{"formula": "La3Ta2N6", "sg": "I4/mmm", "case": "r2SCAN structure", "xc": "r²SCAN + Boltzmann transport with a constant relaxation time", "remark": "this method missed its lab check on Hall coefficients for a constant mean free path; so anisotropic that a polycrystal's value can lie far from the mean; numerically unsure, as it hardly conducts in one direction", "low-field ordinary Hall constant at 295 K for a field applied along the a direction (positive if hole-like) [×10⁻¹⁰ m³/C]": -6.89, "low-field ordinary Hall coefficient RH at 295 K for B ∥ c [×10⁻¹⁰ m³/C]": -13.6, "direction-averaged ordinary low-field Hall coefficient RH at 295 K (negative for electrons) [×10⁻¹⁰ m³/C]": -9.12}
{"formula": "C11b Zr2Pd", "case": "r2SCAN-relaxed structure", "xc": "PBEsol + Boltzmann transport with a constant mean free path", "remark": "the same calculation in r2SCAN missed its lab check", "low-field ordinary Hall constant at 295 K for a field applied along the a direction (positive if hole-like) [×10⁻¹⁰ m³/C]": 2.22, "low-field ordinary Hall coefficient RH at 295 K for B ∥ c [×10⁻¹⁰ m³/C]": -0.579, "direction-averaged ordinary low-field Hall coefficient RH at 295 K (negative for electrons) [×10⁻¹⁰ m³/C]": 1.29}